Sr3AlSb3 (Cmce), Er on the Sr site, Wyckoff position 8f (0, 0.19, 0.15), at the chemical potential limit most favorable to the defect by r2SCAN+rVV10 with HSE06 band edges → formation energy at the VBM for charge state +1 0.20 eV, formation energy at the VBM for charge state 0 1.20 eV
Sc3GaO6 (R-3), H interstitial, at the allowed chemical potentials that minimize its formation energy by r2SCAN with HSE06 band edges → formation energy at the VBM for charge state +1 -1.77 eV, formation energy at the VBM for charge state -1 6.22 eV
SnPO3F (P21/c), N on the O site, 4e (0.31, 0.19, 0.54), under optimal growth conditions for forming this defect by r2SCAN+rVV10 with HSE06 band edges → formation energy at the VBM for charge state +1 1.49 eV, formation energy at the VBM for charge state 0 2.19 eV, formation energy at the VBM for charge state -1 3.18 eV
AgAlGe2O6 (C2/c), H interstitial, at the chemical potentials of the host's decomposition phases by r2SCAN with HSE06 band edges → formation energy at the VBM for charge state +1 -0.50 eV, formation energy at the VBM for charge state -1 5.17 eV
Sr2Bi2O5 (P21/m), H interstitial, at the allowed chemical potentials that minimize its formation energy by r2SCAN with HSE06 band edges → formation energy at the VBM for charge state +1 -1.13 eV, formation energy at the VBM for charge state -1 4.10 eV
Pd(IO3)2 (Pbca), O self-interstitial, at the chemical potentials of the host's decomposition phases by r2SCAN+rVV10 with HSE06 band edges → formation energy at the VBM for charge state +2 0.57 eV, formation energy at the VBM for charge state +1 0.98 eV, formation energy at the VBM for charge state 0 1.79 eV, formation energy at the VBM for charge state -1 3.41 eV, formation energy at the VBM for charge state -2 5.34 eV
KDyS2 (R-3m), Co on the Dy site, at the allowed chemical potentials that minimize its formation energy by r2SCAN+rVV10 with HSE06 band edges (remark: further charges may be stable) → formation energy at the VBM for charge state -2 5.57 eV
monoclinic Bi2O3, C on the O site, 4e (0.28, 0.2, 0.21), under optimal growth conditions for forming this defect by r2SCAN with HSE06 band edges (remark: further charges may be stable) → formation energy at the VBM for charge state -2 8.91 eV
YSbS3 (P21/m), Sb self-interstitial, at the allowed chemical potentials that minimize its formation energy by r2SCAN+rVV10 with HSE06 band edges (remark: further charges may be stable) → formation energy at the VBM for charge state +3 -0.31 eV, formation energy at the VBM for charge state +2 1.06 eV, formation energy at the VBM for charge state +1 0.98 eV
wurtzite-stannite Cu2CdSiSe4, Dy on the Cd site, at the allowed chemical potentials that minimize its formation energy by r2SCAN with HSE06 band edges (remark: further charges may be stable) → formation energy at the VBM for charge state +1 0.52 eV, formation energy at the VBM for charge state 0 2.07 eV, formation energy at the VBM for charge state -1 4.03 eV
ordered Cd0.2Zn0.8S (P3m1), Al on the Zn site, Wyckoff position 1b at (1/3, 2/3, 0.7), growth conditions that minimize the defect formation energy by r2SCAN with HSE06 band edges → formation energy at the VBM for charge state +1 -1.47 eV, formation energy at the VBM for charge state 0 1.05 eV
SrS3 (Aea2), P on the S site, 4a site (0, 0, 0.46), most favorable growth conditions for the defect by r2SCAN+rVV10 with HSE06 band edges → formation energy at the VBM for charge state +1 1.70 eV, formation energy at the VBM for charge state 0 1.84 eV, formation energy at the VBM for charge state -1 2.83 eV
Hg2CdZnS4 (I-42m), F on the S site, at the allowed chemical potentials that minimize its formation energy by r2SCAN with HSE06 band edges (remark: further charges may be stable) → formation energy at the VBM for charge state +1 -0.29 eV, formation energy at the VBM for charge state -1 2.34 eV
alpha-SnSe, N on the Se site, at the allowed chemical potentials that minimize its formation energy by r2SCAN+rVV10 with HSE06 band edges → formation energy at the VBM for charge state +1 3.09 eV, formation energy at the VBM for charge state 0 2.73 eV, formation energy at the VBM for charge state -1 2.73 eV
SbAsTeSe2 (R3m), Co on the As site, at the allowed chemical potentials that minimize its formation energy by r2SCAN+rVV10 with HSE06 band edges → formation energy at the VBM for charge state 0 1.18 eV, formation energy at the VBM for charge state -1 1.36 eV
LiGeSe2 (P-1), Cl on the Se site, 2i site at (0.26, 0.66, 0.07), under the growth conditions most favorable for the defect by r2SCAN with HSE06 band edges (remark: further charges may be stable) → formation energy at the VBM for charge state +1 -0.18 eV, formation energy at the VBM for charge state -1 2.46 eV